First-principles data

We ran DFT (PBEsol) on MgCdZn2Se4 (space group Pmm2, orthorhombic) and found that its formation energy is -0.77 eV per atom. We ran r2SCAN+rVV10 on Ti2SSeTe2 (space group Pm) (on the lattice of Hf2SSeTe2) (remark: doubtful: the gap is so narrow that the bands may be crossed or inverted) and found that its calculated smallest direct gap is 0.113 eV.